Y3Ni2Ge3 (Cmcm)
functional: r²SCAN
maximum phonon energy: 31 meV

B2 TiCo (Pm-3m), at 600 K
functional: r²SCAN
cutoff frequency for 50% of the phonon heat transport: 165 cm⁻¹
cutoff frequency for 90% of the phonon heat transport: 257 cm⁻¹

Zn$_3$InAlSe$_6$ (R3), p-type transport
functional: HSE06 + spin-orbit coupling
highest power factor normalised by the relaxation time at 300 K with a Seebeck coefficient of magnitude no less than 100 microvolts per K: 5.1 ×10¹⁰ W/(m K² s)

BaCu2RhF8 (C2/m)
functional: r²SCAN
remark: has imaginary modes
maximum imaginary frequency in the phonon spectrum (given as negative): -55 cm⁻¹

AlSiP (R3m), electrons
functional: HSE06 + spin-orbit coupling
maximum PF/τ at 300 K: 27 ×10¹⁰ W/(m K² s)
maximum PF/τ at 600 K: 65 ×10¹⁰ W/(m K² s)
maximum PF/τ at 900 K: 98 ×10¹⁰ W/(m K² s)

Cu2ZnSnSeS3 (P1)
functional: r²SCAN
Cu phonon band center: 114 cm⁻¹
Zn phonon band center: 144 cm⁻¹
Sn phonon band center: 140 cm⁻¹
Se phonon band center: 159 cm⁻¹
S phonon band center: 265 cm⁻¹

CuInTeS (I2$_1$2$_1$2$_1$), p-type transport
functional: r2SCAN + spin-orbit coupling
remark: The undoped crystal's own electrons and holes change the coefficient by 10 μV/K or more up to 10¹⁸ per cm³ at 300 K, up to 10¹⁹ at 600 K and up to 10²⁰ at 900 K, and the second set's often at heavier doping and lower temperature too. Those values, of which some even have their sign reversed, hang on the gap, and on giving electrons and holes the same relaxation time. r2SCAN usually makes a gap too narrow. HSE06 gives these bands a gap of 0.71 eV
highest power factor normalised by the relaxation time at 300 K with a Seebeck coefficient of magnitude no less than 100 microvolts per K: 7.1 ×10¹⁰ W/(m K² s)

CoTaTe$_2$ (P3m1)
functional: r2SCAN+rVV10
average on-site force constant of Co: 217 N/m
average on-site force constant of Ta: 237 N/m
average on-site force constant of Te: 140 N/m

YAu$_2$(SO$_4$)$_4$ (C2/m), at T = 600 K
functional: r²SCAN
v$_{median}$ of heat carriers along the axis of largest κ: 1.7 km/s
median τ of heat-carrying phonons along the κ$_{max}$ direction: 1.7 ps

ilmenite-type MgGeO$_3$ (R$\bar{3}$)
functional: r²SCAN
α$_e$: 1.51
polaron binding energy E$_{pol}$ (electron): 133 meV
conduction-band polaron mass: 0.48 m_e
averaged LO-phonon energy E$_{LO}$: 86 meV

spinel CoRh$_2$O$_4$
functional: r2SCAN+U and HSE06
electronic dielectric constant: 6.15
ε$_{ion}$: 3.94
refractive index: 2.48
birefringence Δn: 0.000
sub-bandgap reflectance: 0.181
clamped-ion polarisability: 11.7 Å³ per formula unit

FrCaBO$_3$ (P2$_1$3)
functional: r²SCAN
Fr RMS displacement per axis at 0 K: 0.042 Å
Ca RMS displacement per axis at 0 K: 0.048 Å
B RMS displacement per axis at 0 K: 0.058 Å
O RMS displacement per axis at 0 K: 0.067 Å

Cu3TaTe2Se2 (Cmm2)
functional: HSE06
electronic dielectric constant: 7.07
refractive index: 2.66
birefringence Δn: 0.117
sub-bandgap reflectance: 0.206
clamped-ion polarisability: 30.6 Å³ per formula unit

SrAlTaO5 (C2/c), at 600 K
functional: r²SCAN
median mean free path Λ of thermal energy carriers: 5.4 nm
median heat-carrier speed: 2.9 km/s
median τ$_{ph}$ (heat carriers): 2.0 ps

bertrandite (Be$_4$Si$_2$O$_7$(OH)$_2$)
functional: r²SCAN
remark: signs depend on the cell's orientation
d$_{32}$ (SHG): -0.39 pm/V
d$_{33}$ (SHG): -0.19 pm/V
d$_{31}$ (SHG): -0.12 pm/V

Sr$_2$NdTaO$_6$ (P2$_1$/c), p-type transport
functional: HSE06
remark: The holes are so heavy that they may hop rather than move in bands, which the calculation assumes
thermoelectric power at 300 K and a carrier density of 1e+18 cm⁻³: 786 uV/K
thermoelectric power at 300 K and a carrier density of 1e+19 cm⁻³: 587 uV/K
thermoelectric power at 300 K and a carrier density of 1e+20 cm⁻³: 389 uV/K
thermoelectric power at 300 K and a carrier density of 1e+21 cm⁻³: 195 uV/K